Simulation summary

- a free-standing (001) film of 6 cation layers cut from tetragonal (P42/nmc) Hf0.5Zr0.5O2, indexed on a 3.6 × 3.6 × 5.2 Å cell, Hf and Zr in alternate planes, with 1 × (O added as a peroxide) on each face per 26 Å² cell: r²SCAN on r²SCAN+rVV10 geometries (remark: not checked against measurements; it may have no barrier to the lower form; only metastable) surface energy (mean of both faces, relative to the crystal and free O2 at 0 K) 1.47 J/m^2, E_form from bulk monoclinic P21/c and free molecular O2 at 0 K 504.4 meV per cation, magnitude of the vacuum-level offset between the two faces 0.00 eV
- unsupported (010) nanosheet comprising 6 cationic layers of orthorhombic Pca21-HfO2, polar c axis, 1×2 supercell, clean surfaces: LDA on r²SCAN+rVV10 geometries (remark: not checked against measurements; it may have no barrier to the lower form; only metastable) surface energy (mean of both faces) 2.13 J/m^2, energy difference E − Em (m: bulk monoclinic P21/c phase) 632.4 meV per cation, magnitude of the vacuum-level offset between the two faces 0.00 eV
- Co (space group Fm-3m), (223) surface, unreconstructed, vicinal to (111): r²SCAN+rVV10 on rescaled PBEsol geometries (remark: not checked against measurements) surface energy 2.91 J/m^2; vs measured: Co (Fm-3m): mean surface energy = 2.282 J/m² (high temperature, near melting point)
- a free-standing (001) film of 6 cation layers cut from β (C2/m) Ga2O3, indexed on a 12.2 × 3.0 × 5.8 Å cell, 2×1 cell, with 2 × (O replaced by NH) on each face per 37 Å² cell: PBEsol on r²SCAN+rVV10 geometries (remark: not checked against measurements) surface energy (mean of both faces, relative to the crystal and free NH3 and H2O at 0 K) 1.43 J/m^2, energy relative to the bulk β (C2/m) phase and free NH3 and H2O at 0 K 276.1 meV per cation, surface functionalization energy per O replaced by NH (from the bare film, reactant NH3, byproduct H2O, negative if downhill) 0.009 eV